First-principles data

According to PBEsol, HfTa2VC2 (Pm) has a wavenumber of the lowest-lying optical phonon at the Brillouin zone centre (negative if imaginary) of 119.5 1/cm.

At the PBEsol level, trigonal Sc2CF2 (P-3m1) shows a wavenumber of the lowest-lying optical phonon at the Brillouin zone centre (negative if imaginary) of 178.4 1/cm.

At the MACE-MPA-0 (machine-learned potential) level, cubic V-Fe compound V3Fe (Pm-3n) shows a wavenumber of the lowest-lying optical phonon at the Brillouin zone centre (negative if imaginary) of 128.5 1/cm.

According to PBEsol, α-ThSi2-type LaGe2 ([001] axis strained by +1.5%, remaining dimensions unchanged) has a wavenumber of the lowest-lying optical phonon at the Brillouin zone centre (negative if imaginary) of 56.60 1/cm.

At the PBEsol level, tetragonal Y-Au-Mg compound YAu2Mg2 (I4/mmm) shows a wavenumber of the lowest-lying optical phonon at the Brillouin zone centre (negative if imaginary) of 66.45 1/cm, a 300 K lattice-scattering resistivity in the basal plane of 13.68 μΩ·cm, a phonon-limited electrical resistivity ρc at 300 K of 14.34 μΩ·cm, an EPC constant λ of 0.405 and a mean free path of electrons at 300 K of 8.115 nm.

At the MEAM (force field) level, gamma′-TiCo3 ((001) biaxial strain, ε = -1.5%) shows a wavenumber of the lowest-lying optical phonon at the Brillouin zone centre (negative if imaginary) of 171.7 1/cm.

According to r²SCAN, monoclinic MgZn2SSe2 (Cm) has a wavenumber of the lowest-lying optical phonon at the Brillouin zone centre (negative if imaginary) of 72.04 1/cm, an average κL at 300 K of 12.16 W/(m·K) and an orientation-averaged phonon thermal conductivity at 300 K for isotopically pure material of 12.71 W/(m·K).

According to PBEsol, rhombohedral zinc oxide ZnO (R3m) has a wavenumber of the lowest-lying optical phonon at the Brillouin zone centre (negative if imaginary) of 65.32 1/cm.